crystal  symmetry  method  theoretical width of the largest electronic gap close to E$_F$ [eV]  theoretical HOMO-LUMO gap [eV]
strontium hafnium tin oxide Sr$_2$HfSnO$_6$  I4/m, no. 87  PBEsol  4.148  4.148